yttrium disilicate [Pcca] / PBEsol / magnetic moment per atom: 0.00 μB per atom
strontium platinum oxide SrPtO₃ [P6₃cm] / r2SCAN / magnetic moment per atom: 0.00 μB per atom
rhodium molybdenum oxide Rh₂Mo₃O₁₂ [R3̄] / r2SCAN+U / magnetic moment per atom: 0.00 μB per atom
BaTi6O12 [R-3] / r2SCAN / magnetic moment per atom: 0.11 μB per atom
CaLaAlSiN₄ [Pca2₁] / HSE06 / magnetic moment per atom: 0.00 μB per atom
silver platinum oxide AgPtO₃ [Cmcm] / r2SCANh (remark: the magnetic order is undecided) / magnetic moment per atom: 0.20 μB per atom
NaYPt6Au2B2 [P6/mmm] / r2SCAN / magnetic moment per atom: 0.00 μB per atom
lithium magnesium indium sulfide LiMg₄InS₆ [C2/m] / HSE06 / magnetic moment per atom: 0.00 μB per atom